Calculated properties

NiW8 [I4/mmm] by r2SCAN meta-GGA → calculated density 18.23 g/cm^3, average nearest-neighbor distance ⟨dNN⟩ 2.691 Å, unit-cell parameter a 9.351 Å, unit-cell edge length c 3.186 Å, mean bond length between the Ni site and its 8 nearest neighbours 2.684 Å